With r²SCAN+D3(BJ), we obtain for I substituting for Te (site 2 of 3) in HfPd2Te6 (P-3m1) (1 in 24) a density of states within about 0.4 eV of the Fermi energy of 0.454 states/eV per atom.